DFT results

With r2SCAN meta-GGA, we obtain for grain-boundary diffusion of the Al self-interstitial atom in CsCl-type IrAl along the Σ3 (112) symmetric [1-10] tilt boundary (remark: not checked against measurements) a segregation energy from the same defect in bulk IrAl (negative if bound) of -3.25 eV.